Computed values

When Rb2PdPtO4 (C2) (ordered Amm2 structure) is calculated with SevenNet-0 (machine-learned potential), the average volume per atom is 23 Å³ per atom.